Calculated properties

DFT (r2SCAN) predicts that the Sn$_{3}$Zr$_{5}$S (0001) surface (P6$_{3}$/mcm) (top layer ZrS (out of Zr$_{2}$S), then Zr$_{3}$Sn$_{3}$) has an E$_{vac}$ − E$_{F}$ of 3.63 eV. DFT (r2SCAN) gives the NbTi$_{5}$O$_{12}$ (110) surface (C2/m) (top layer O, then O and 2 Ti) an E$_{vac}$ − E$_{F}$ of 4.19 eV. DFT (r2SCAN) predicts that the Ni$_{2}$LaP$_{2}$ (001) surface (I4/mmm) (top layer a half-occupied layer of La, then P) has an E$_{vac}$ − E$_{F}$ of 1.86 eV. DFT (r2SCAN) gives the (131) surface of Ti6N5 (C2/m) (ending in Ti6N5 over Ti6N5) an E$_{vac}$ − E$_{F}$ of 2.88 eV. DFT (r2SCAN) gives the AuMgCa$_{4}$ (110) surface (F$\bar{4}$3m) (top layer 5 Ca, then Au) an E$_{vac}$ − E$_{F}$ of 2.91 eV. DFT (r2SCAN) gives the (001) surface of MgMnRh4Ga2 (P4/mmm) (ending in 2 Rh over MnGa) an E$_{vac}$ − E$_{F}$ of 4.16 eV. DFT (r2SCAN) gives the FeNb$_{4}$P (001) surface (P4/mcc) (top layer 4 Nb, then FeP) an E$_{vac}$ − E$_{F}$ of 4.18 eV. DFT (r2SCAN) gives the Zn$_{3}$PtCa$_{4}$ (001) surface (Pmm2) (top layer Ca, then Zn) an E$_{vac}$ − E$_{F}$ of 2.32 eV. DFT (r2SCAN) predicts that the ZnZr$_{3}$ (110) surface (Pm$\bar{3}$n) (top layer Zr, then Zr and Zr) has an E$_{vac}$ − E$_{F}$ of 3.35 eV. DFT (r2SCAN) gives the Pd$_{4}$Ca$_{4}$Si$_{3}$ (20$\bar{1}$) surface (C2/c) (top layer Ca, then Ca and Pd) an E$_{vac}$ − E$_{F}$ of 2.70 eV. DFT (r2SCAN) predicts that the (001) surface of NbRu (P4/mmm) (ending in Nb over Ru) has an E$_{vac}$ − E$_{F}$ of 4.50 eV. DFT (r2SCAN) predicts that the ullmannite-type PdSbS (210) surface (top layer S (out of Sb$_{2}$S$_{2}$), then a half-occupied layer of Pd, Sb$_{2}$S (out of Sb$_{2}$S$_{2}$) and Pd) has an E$_{vac}$ − E$_{F}$ of 5.18 eV. DFT (r2SCAN) predicts that the B2 ZnSm (111) surface (top layer Zn, then Sm) has an E$_{vac}$ − E$_{F}$ of 3.64 eV. DFT (r2SCAN) gives the (101) surface of TiRhPtIn (I-4m2) (ending in half a plane of Rh over Ti) an E$_{vac}$ − E$_{F}$ of 4.06 eV. DFT (r2SCAN) gives the Sc$_{6}$S$_{5}$ (10$\bar{1}$) surface (C2/m) (top layer Sc$_{6}$S$_{5}$, then Sc$_{6}$S$_{5}$) an E$_{vac}$ − E$_{F}$ of 2.80 eV. DFT (r2SCAN) gives the InPtSc (11$\bar{2}$0) surface (P$\bar{6}$2m) (top layer In, then 2 Sc) an E$_{vac}$ − E$_{F}$ of 3.70 eV.